## (0001) surface of fluorinated α-Al₂O₃, 15.3 F atoms/nm², reaction Al(CH3)* + F* + CH4(g) → Al(CH3)2* + HF(g) at a top Al atom (originally bonded to 3 O and 3 F), 1.37 nm² cell
RPBE//r2SCAN+rVV10 results
remark: not checked against measurements
reaction energy of the ligand's uptake: 3.35 eV

## gaseous Rh(hfac)(CO), name: carbonyl(hexafluoroacetylacetonato)rhodium
ωB97M-V//ωB97X-D3(BJ) results
cation energy change on optimisation from the neutral molecule's geometry: -0.24 eV
anion relaxation energy (E_relaxed − E_neutral geometry): -0.44 eV

## the gas-phase dissociation CF3CHF → C2HF3 + F, parent molecule: 1,2,2,2-tetrafluoroethyl radical
ωB97M-V//ωB97X-D3(BJ) results
remark: not checked against measurements
D_0: 2.89 eV

## TiBr adsorbate on Al₃Ti(110), Al-terminated
r2SCAN+rVV10//rev-vdW-DF2 results
remark: the same calculation in rev-vdW-DF2 missed its lab check; the program warned about an electronic state
ΔEf (vs. Ti(s), HBr(g), H₂(g)): -1.99 eV

## α-cristobalite SiO₂ (101) with silanol number αOH = 4.9 nm⁻² (single silanols), Hf atom (in CH3Cl2HfO; bonded to O and 2 Cl, and to 2 O of the surface) of the adsorbed product of the step O-HfCl3* + MeOH → O-HfCl2(OMe)* + HCl (earlier: HfCl4 binds at O-H and loses Cl as HCl), coverage 0.61 per nm²
r2SCAN ΔSCF on r2SCAN+rVV10 geometries results
remark: its lab check passed, but had no case like this; its calibration, in a metal, may not carry over; the product may have lower forms; less sure for a transition metal in a compound
Hf 4f7/2 core-electron binding energy (CEBE) from the adsorbate-free substrate's vacuum level on a scale anchored to one measured line: 22.81 eV

## wurtzite zinc monoxide (P6₃mc, #186), palladium replacing zinc
r²SCAN results
remark: the spin is unsure
number of singly occupied orbitals in the +1 charge state: 3
number of singly occupied orbitals in the 0 charge state: 2
number of singly occupied orbitals in the -1 charge state: 1
local magnetic moment on the Pd atom in charge state +1, within its PAW sphere: 1.54 Bohr magnetons
local magnetic moment on the Pd atom in charge state 0, within its PAW sphere: 1.24 Bohr magnetons
local magnetic moment on the Pd atom in charge state -1, within its PAW sphere: 0.60 Bohr magnetons

## W(CO)6 adsorbed on chlorinated monoclinic HfO2(-111), with 2.3 terminal Cl and 6.9 bridging Cl per nm², coverage 0.76 per nm², intact
r2SCAN+rVV10 results
remark: not checked against measurements
Ead (negative values indicate attraction to the surface): -0.49 eV

## amorphous Si₃N₄, surface groups: 4.3 NH₂/nm² + 4.3 NH/nm², reaction N-H* + Hf(MeCp)2Me(OMe) → N-Hf(MeCp)2Me* + MeOH (Hf(MeCp)2Me(OMe) = methoxo(methyl)bis(methylcyclopentadienyl)hafnium) at a full inhibitor layer of acetylacetone (enol) (bound by Hacac + NH2* → C5H7O2* + NH3; 3.4 per nm²), less one molecule per cell,, 1.16 nm² cell
rev-vdW-DF2//r2SCAN+rVV10 results
remark: not checked against measurements; a higher saddle may lie on the way; a spectator ligand has slipped on or left its metal; its edge-sharing tetrahedra may be unusually reactive; one patch of a glass that a learned potential made; the slab has a lower form
ΔE‡ relative to the separated reactants: 2.68 eV
ΔE‡ (from the adsorbed state): 3.48 eV
shift of the transition-state energy by the inhibitor, inhibited less uninhibited surface, each at its best site: 2.60 eV